Calculated properties

Calculations on an O atom (bonded to 1 In, 1 Ga and 1 Zn; 3.04 Å from the defect) at interstitial H (charge -1; as H on metal; nearest metals Zn at 1.7 Å, In at 1.9 Å, Zn at 2.6 Å, Zn at 3.4 Å and Ga at 3.4 Å) in amorphous InGaZnO4 with LAK on r2SCAN geometries (remark: such values missed their lab check; a learned potential made the glass; usually not the lowest form at this charge) yield a ¹⁷O quadrupole coupling C_Q (eQV_zz/h) of 3.40 MHz.